First-principles data

Compound, Symmetry, System, Functional, Remark, Result
tetragonal CdHgS2, "P-4m2, tetragonal", -, PET-OMat-S (machine-learned potential), -, formation energy -0.38 eV/atom
tetragonal RhRu4Ti5, "P4/mmm, tetragonal", "(110) surface plane, film thickness 8.6 Å", optB88-vdW, -, vacuum work function 4.68 eV
tetragonal Al5Ni4Rh, "P4/mmm, tetragonal", "(110) surface plane, film thickness 4.1 Å", r²SCAN, -, vacuum work function 4.82 eV
triclinic As2Te3, "P-1, triclinic", "point defect S_As, substituted fraction x = 1/14", rVV10, -, substitution energy 0.57 eV
Au3Mn, -, "(100) surface slab, thickness ≈ 8 Å, Ag substituted for the outermost Au", GGA-PBEsol, doubtful, electron spin polarization in an energy window around E_F -32.31 %
orthorhombic Br3Rb2Tl, "Immm, orthorhombic", "(100) surface plane, film thickness 9.5 Å", HSE, -, ionization potential 5.71 eV
orthorhombic NbNiV, "Amm2, orthorhombic", "point defect Zr_V (site 1 of 3), substituted fraction x = 1/12", BEEF-vdW, -, "near-Fermi-level density of states (DOS, window half-width ≈ 0.4 eV) 1.184 states/eV per atom"
orthorhombic AgBa2In3Sn4, "C222, orthorhombic", "point defect Ga_Sn (site 1 of 3), substituted fraction x = 1/12", r²SCAN, doubtful: it includes the strain energy of another functional's geometry, substitution energy -0.23 eV